Ba2SrCaO4 in P2/m
functional: r2SCAN meta-GGA
electrons per atom (filled shells, Ba 5p): 5.9
band centre from the valence band top (filled shells, Ba 5p): -10.86 eV
electrons per atom (filled shells, O 2p): 5.4
band centre from the valence band top (filled shells, O 2p): -0.87 eV

Tl3PaPu3S8 in R-3m
functional: r²SCAN+rVV10
electrons per atom (filled shells, Pu 6d): 2.0
electrons per atom (filled shells, Pu 5f): 5.3
band centre from the valence band top (filled shells, Pu 5f): -1.14 eV
electrons per atom (filled shells, S 3p): 4.5
band centre from the valence band top (filled shells, S 3p): -3.51 eV